Simulation summary

Q: What does r²SCAN+rVV10 give for Pd4PtBi3Sb (P63/mmc)?
A: The enthalpy of formation is -0.23 eV atom⁻¹.

Task: estimate the r²SCANh result for Ag23CdCAs7S32 (P1).
Answer: enthalpy of formation -0.16 eV atom⁻¹

Q: What does r²SCAN+rVV10 give for MgB36N36 (P-3m1)?
A: The enthalpy of formation is -1.35 eV atom⁻¹.

Q: What does r²SCAN+rVV10 give for Na18Ca2Mg20RhBi19 (P4)?
A: The enthalpy of formation is -0.50 eV atom⁻¹.

Task: estimate the r²SCAN result for Hf2TiWC4 (P2/m).
Answer: enthalpy of formation -0.78 eV atom⁻¹

Q: What does r²SCAN+rVV10 give for BaIn2Te4 (Cccm)?
A: The enthalpy of formation is -0.94 eV atom⁻¹.

Q: What does r²SCAN+rVV10 give for Lu2Y2C3 (C2)?
A: The enthalpy of formation is -0.47 eV atom⁻¹.

Q: What does r²SCAN give for Zr9Be8PbSi8Bi (P-3m1)?
A: The enthalpy of formation is -0.71 eV atom⁻¹.

Q: What does r²SCAN+rVV10 give for Pt3CuAg2 (P-3m1)?
A: The enthalpy of formation is -0.11 eV atom⁻¹.

Task: estimate the r²SCAN result for MgSi7P2 (I-4m2).
Answer: enthalpy of formation -0.16 eV atom⁻¹

Q: What does r²SCAN+rVV10 give for K3VS4 (Pnma)?
A: The enthalpy of formation is -1.39 eV atom⁻¹.

Q: What does GGA-PBEsol give for Hf3Tl2GaB3 (P321)?
A: The enthalpy of formation is -0.55 eV atom⁻¹.